With HSEsol, we obtain for trigonal Ag₂CaGe₂Y (space group P3̄m1) an average volume per atom of 21.2 A^3/atom. With r2SCAN+D3(BJ), we obtain for monoclinic S₂Se₄Sn₂Zr (space group C2/m) a minimum first-shell coordination distance d_min of Zr of 2.690 Å and a d_max from Zr to its first coordination shell of 2.738 Å. Calculations on WRuNi2 (space group I-4m2) with SG4 yield a density of electronic states g(E) within roughly 0.2 eV on either side of the Fermi level of 0.876 states/eV per atom, a Fermi velocity averaged over the Fermi surface of 2.803 10⁵ m/s, an orientationally averaged unscreened plasma frequency of 4.369 eV, a basal-plane Drude plasma energy ħω_p of 4.126 eV, a c-axis Drude plasma frequency of 4.820 eV and an orientation-averaged ρλ product of 9.918 10⁻¹⁶ Ω m². With DFT-PBEsol, we obtain for Pt4AlGe3 (space group Pm) a transverse elastic wave velocity in the polycrystal of 2.242 km/s and a ΘD (elastic) of 297.3 K.